Calculated properties

*AlBrI3 → *AlBrI2 + *I on the Al/Sc-terminated Al3Sc(111) facet was studied in rev-vdW-DF2 (remark: this method missed its lab check), where its forward activation barrier from the adsorbed reactant equals 0.19 eV.
the process *cyclo-C5H5 → *CHCHCHCHCH on the Ni(111) facet was studied in optB88-vdW//rev-vdW-DF2 (remark: the same calculation in rev-vdW-DF2 missed its lab check), where its forward activation barrier from the adsorbed reactant equals 0.97 eV.
CH3C(N)CHO* dissociation to CH3C(CH)N* + O* at the (111) surface of copper was studied in r2SCAN+rVV10//rev-vdW-DF2 (remark: the same calculation in rev-vdW-DF2 missed its lab check), where its forward activation barrier from the adsorbed reactant equals 1.93 eV.
CH3NH* → CH3* + NH* on the Si-terminated TiSi(210) surface (b < c < a) was studied in optB88-vdW//rev-vdW-DF2 (remark: the same calculation in rev-vdW-DF2 missed its lab check), where its forward activation barrier from the adsorbed reactant equals 1.35 eV.
the reaction Rh(EtCp)(chd)* → Rh(chd)* + (EtCp)* on Rh(211) (chd: 1,3-cyclohexadiene) was studied in RPBE//rev-vdW-DF2 (remark: DFT didn't follow the whole path; the saddle is mainly another motion than the bond's breaking), where its forward activation barrier from the adsorbed reactant equals 0.08 eV and its apparent activation energy relative to the gas-phase reactant equals -0.37 eV.
Within r2SCAN+rVV10//rev-vdW-DF2, surface decomposition of CH2CC* to CHCC* + H* on the Al termination of θ-CuAl2(001) (remark: the same calculation in rev-vdW-DF2 missed its lab check; the surface itself rearranges) is found to have a forward activation barrier from the adsorbed reactant of 1.59 eV.
Within optB88-vdW//rev-vdW-DF2, the reaction RuCp2* → Ru(Cp)* + (Cp)* on Ru/Si-terminated CsCl-type RuSi(110) (remark: the same calculation in rev-vdW-DF2 missed its lab check; the saddle is mainly another motion than the bond's breaking) is found to have a forward activation barrier from the adsorbed reactant of 2.17 eV and an apparent activation energy relative to the gas-phase reactant of 1.50 eV.
the reaction BOH* → OH* + B* on W(110) was studied in RPBE//rev-vdW-DF2, where its forward activation barrier from the adsorbed reactant equals 1.34 eV.
the reaction Ru(CO)2* → Ru(CO)* + CO* on Ru(0001) was studied in rev-vdW-DF2 (remark: this method missed its lab check), where its forward activation barrier from the adsorbed reactant equals 0.41 eV.
*CH3C → *CH2C + *H on CoSi2(111) (Si-terminated) was studied in r2SCAN+rVV10//rev-vdW-DF2 (remark: the same calculation in rev-vdW-DF2 missed its lab check), where its forward activation barrier from the adsorbed reactant equals 0.96 eV.
the dissociation step *Al(C2H5)Cl → *AlCl + *C2H5 on the (110) facet of IrAl terminated by both Al and Ir was studied in RPBE//rev-vdW-DF2, where its forward activation barrier from the adsorbed reactant equals 0.70 eV.
the MoSi2(10-11) surface reaction SiClCH3* → SiCH3* + Cl* (hexagonal crystal structure, Si-terminated slab) was studied in r2SCAN+rVV10//rev-vdW-DF2 (remark: the same calculation in rev-vdW-DF2 missed its lab check; the saddle has no imaginary mode on a rigid slab; the surface itself rearranges), where its forward activation barrier from the adsorbed reactant equals 0.14 eV.